Simulation summary

Within PBEsol on r2SCAN+rVV10 geometries, Zr in place of Al at the 180° domain wall on (21-30) in wurtzite AlN (an IDB* with a kink every 2½ cells, whose step moves those kinks, charge +1, one defect per 82 Å² of wall) (remark: not checked against measurements) is found to have a domain-wall motion barrier without the defect, for the same wall area of 0.940 eV.
Within HSE06 on r2SCAN+rVV10 geometries, a vacancy of oxygen at the 180-degree domain wall on (010) in polar orthorhombic (Pca21) HfO2 (with the tetragonal pattern kept and the polar layers in register, at -1% biaxial strain across the polar axis, charge +2, defect at (0.25, 0.75, 0.25) of the non-polar parent's cell, 3-fold O site, one defect per 53 Å² of wall, wall moving with oxygen staying in its cation tetrahedron) (remark: not checked against measurements) is found to have a domain-wall motion barrier without the defect, for the same wall area of 0.193 eV.
Within r2SCAN+rVV10, (Sc_Ga, V_N) defect pair at the 180° domain wall parallel to (21-30) in hexagonal wurtzite GaN (IDB* wall with one kink per 2.5 unit cells, moving by kink propagation, q = +1, defect sites (0.333, 0.667, 0) and (-0.333, 0.333, 0) in the non-polar parent cell, wall area per defect 87 Å²) (remark: not checked against measurements) is found to have a domain-wall motion barrier without the defect, for the same wall area of 1.138 eV.
Within r2SCAN on r2SCAN+rVV10 geometries, La substituting for Hf paired with an O vacancy at the 180° domain wall on (100) in polar orthorhombic (Pca2₁) Hf0.5Zr0.5O2 (wall migration path with O inside its original cation tetrahedron, cation layers stacked alternately along c, same tetragonal pattern and aligned polar layers across the wall, defect (q = +1) on nonpolar parent sites (0, 0, 0) and (0.25, -0.25, -0.25), O site of coordination number 3, one defect for every 51 Å² of wall) (remark: not checked against measurements; depends on the cell's width) is found to have a domain-wall motion barrier without the defect, for the same wall area of 0.292 eV.
Ta_Al at the 180° (10-10) domain wall in wurtzite AlN (zigzag-type IDB*, defect charge state +2, defect coverage of one per 185 Å² of wall, planar wall displacement) was studied in HSE06 on r2SCAN+rVV10 geometries (remark: not checked against measurements), where its domain-wall motion barrier without the defect, for the same wall area equals 5.947 eV.
Within HSE06 on r2SCAN+rVV10 geometries, a vacancy of N at the 180° domain wall on (21-30) in wurtzite GaN (an IDB* with a kink every 2½ cells, whose step moves those kinks, charge +1, one defect per 87 Å² of wall) (remark: not checked against measurements) is found to have a domain-wall motion barrier without the defect, for the same wall area of 1.137 eV.
Within r2SCAN+rVV10, Hf in place of Al at the 180° domain wall on (10-10) in wurtzite AlN (the zigzag inversion boundary IDB*, charge +1, one defect per 93 Å² of wall, wall moving held flat) (remark: not checked against measurements) is found to have a domain-wall motion barrier without the defect, for the same wall area of 3.109 eV.
Within LDA on r2SCAN+rVV10 geometries, Al in place of Hf at the 180° domain wall on (100) in polar orthorhombic (Pca21) Hf0.5Zr0.5O2 (with the tetragonal pattern kept and the polar layers in register, cations ordered in planes that alternate along c, charge -1, defect at (0, 0, 0) of the non-polar parent's cell, one defect per 51 Å² of wall, wall moving with oxygen staying in its cation tetrahedron) (remark: not checked against measurements; depends on the cell's width) is found to have a domain-wall motion barrier without the defect, for the same wall area of 0.293 eV.
Within LDA on r2SCAN+rVV10 geometries, Fe_Li at the 180° (11-20) DW in R3c-LiNbO3 (Y wall, defect charge +2, fractional position (0.25, 0.25, 0.25) in the non-polar parent's rhombohedral cell, areal density one defect per 82 Å²) (remark: not checked against measurements) is found to have a domain-wall motion barrier without the defect, for the same wall area of 0.142 eV.
Al in place of Zn at the 180° domain wall on (10-10) in wurtzite ZnO (the zigzag inversion boundary IDB*, charge +1, one defect per 101 Å² of wall, wall moving held flat) was studied in r2SCAN on r2SCAN+rVV10 geometries (remark: not checked against measurements), where its domain-wall motion barrier without the defect, for the same wall area equals 1.477 eV.
Fe in place of Ti paired with a vacancy of O at the head-to-tail 90° domain wall on (101) in tetragonal PbTiO3 (charge +1, defect at (0.5, 0.5, 0.5) and (0.5, 0, 0.5) of the non-polar parent's cell, one defect per 89 Å² of wall) was studied in PBEsol on r2SCAN+rVV10 geometries (remark: not checked against measurements; a lower bound), where its domain-wall motion barrier without the defect, for the same wall area equals 0.047 eV.
Within HSE06 on r2SCAN+rVV10 geometries, Mg in place of Al at the 180° domain wall on (10-10) in wurtzite AlN (the zigzag inversion boundary IDB*, at +2% biaxial strain across the polar axis, charge -1, one defect per 93 Å² of wall, wall moving held flat) (remark: not checked against measurements) is found to have a domain-wall motion barrier without the defect, for the same wall area of 2.491 eV.